Computed values

With DFT (r2SCAN), we obtain for ordered ZnS0.5Se0.5 (P3m1) (-0.5% (0001) biaxial strain) a calculated band gap of 2.1 eV.
Calculations on GaN (gallium(III) nitride) (P6_3/mmc) (at 3 GPa) with LDA (VWN) yield a calculated band gap of 1.2 eV. When GaN (wurtzite, P63mc) at ambient pressure is measured, the band gap is 3.44 eV (300 K).
Calculations on a nanosheet of Ge2MnS4 with rev-vdW-DF2 yield a calculated band gap of 0.0 eV.
With GW (G₀W₀@PBE), we obtain for perovskite-type RbNbO3 (Amm2) (-2.4% uniaxial strain along [001]) a calculated band gap of 3.2 eV.